{"compound": "In2Ga3AsSb4", "space_group": "Imm2", "system": "neutral In-on-Sb antisite (site 3 of 4), 30-atom supercell, elemental reference states", "method": "rev-vdW-DF2", "remark": "doubtful: it includes the strain energy of another functional's geometry", "defect formation energy [eV]": 1.26}
{"compound": "RbBe4As3", "space_group": "P4/mmm", "system": "neutral Be monovacancy, simulation box of 32 atoms", "method": "DFT-HSE06", "remark": "doubtful", "calculated width of the largest electronic gap close to E_F [eV]": 0.627}